DFT results

Within r²SCAN, the (331) facet of Mo-Mn compound Mo3Mn (space group Fm-3m) is found to have a specific surface energy of 2.79 J/m^2.

The (010) facet of silver mercury indium telluride AgHg2InTe4 (space group Pmn2_1) was studied in r²SCAN+rVV10, where its specific surface energy equals 0.23 J/m^2.

Within r²SCAN+rVV10, the (310) facet of kravtsovite (PdAg2S) is found to have a specific surface energy of 0.96 J/m^2.

Within r²SCAN, the (11-21) facet of hafnium manganese silicide Hf2Mn3Si (space group P6_3/mmc) is found to have a specific surface energy of 2.20 J/m^2.

Within r²SCAN, the (321) facet of silver gallium sulfide AgGaS2 (space group I4/mcm) is found to have a specific surface energy of 0.17 J/m^2.

The (011) facet of K3BaNb2Mo2O12 (space group Fdd2) was studied in PBEsol, where its specific surface energy equals 0.95 J/m^2.

The (30-1) facet of Co2Mn3SiO10(OH)2 (space group P2/m) was studied in r²SCAN+rVV10, where its specific surface energy equals 1.34 J/m^2.

Within r²SCAN, the (001) surface of Cs14(Te3)(PO4)4 (space group P1) is found to have a specific surface energy of 0.19 J/m^2.

Within r²SCAN, the (21-32) surface of Ni3ZnAs2 (space group P6/mmm) (no spin) is found to have a specific surface energy of 0.83 J/m^2.

Within r²SCAN, the (10-1) facet of NaMoSi2O6 (space group P-1) is found to have a specific surface energy of 1.25 J/m^2.

Within r²SCAN, the (215) surface of Ti3W5Ru2 (space group P4/mmm) is found to have a specific surface energy of 3.35 J/m^2.

The (10-14) facet of rhombohedral LaAlO3 was studied in r²SCAN, where its specific surface energy equals 1.50 J/m^2.